Simulation summary

Q: What does GGA-PBE give for cubic lithium sulphide?
A: The theoretical smallest direct gap is 4.184 eV.

Q: What does r2SCAN+rVV10 give for a 2D sheet of GeSb2Se2Te2 in R3m (1L) (remark: doubtful: it includes the strain energy of another functional's geometry)?
A: The energy of formation is -0.09 eV/atom.

Task: estimate the GGA-PBE result for YNbO4 (yttrium orthoniobate) in P21.
Answer: energy of formation -3.07 eV/atom

Q: What does rev-vdW-DF2 give for AlBCO in P3m1?
A: The volume is 9.8 Å³/atom.

Task: estimate the GGA-PBE result for Al4PAsSb2 in R3m.
Answer: energy of formation -0.29 eV/atom

Task: estimate the LDA result for Si2CGe in P3m1.
Answer: density of states within about 0.4 eV of the Fermi level 0.163 states/eV per atom

Q: What does PET-OMAD-S (machine-learned potential) give for a (100)-oriented surface of CrB-type yttrium monosilicide in Cmcm (4.3 Å thick film)?
A: The surface energy is 1.52 J/m2.

Task: estimate the r²SCAN result for C4NbTaTi2 in Cm.
Answer: theoretical band gap 0.00 eV

Q: What does LDA give for MoS2Se2Ta in P3m1 (at a (0001) biaxial strain of -1.5%) (remark: doubtful: the average over energy may be far from the value at the Fermi level itself, and can even change the other way)?
A: The density of states within about 0.4 eV of the Fermi level is 0.360 states/eV per atom.

Q: What does r²SCAN give for O substituting for N (next to 6 Mo) in TaMoCN in P3m1 (12.5% O)?
A: The density of states within about 0.4 eV of the Fermi level is 0.338 states/eV per atom.

Task: estimate the LDA result for a (111)-oriented surface of fluorite-type barium dichloride (4.3 Å thick film).
Answer: ionization energy 7.11 eV

Q: What does HSE06@PBE give for a (0001)-oriented surface of magnesium metasilicate ilmenite (13.7 Å thick film)?
A: The ionization energy is 6.48 eV.

Task: estimate the WC result for a (100)-oriented surface of rutile tungsten(IV) oxide (10.0 Å thick film).
Answer: theoretical band gap 0.00 eV

Q: What does GGA-PBEsol give for a neutral Cd-on-Mg antisite (site 1 of 3) in Mg3Cd3SeTe5 in P3m1 (36-atom cell)?
A: The theoretical widest gap near the Fermi level is 0.681 eV and the theoretical gap between filled and empty levels is 0.681 eV.

Q: What does PW91 give for the (110) surface of zinc-blende SiGe in F-43m (4.0 Å film, hydrogen-capped)?
A: The electron affinity is 2.79 eV.

Q: What does GGA-PBE give for a (100)-oriented surface of Cs2F4I2Pd in C2/m (4.4 Å thick film)?
A: The mean distance to the nearest neighbour is 2.362 Å, the distance between the film's outermost nuclei is 2.690 Å and the shortest distance between two atoms is 1.979 Å.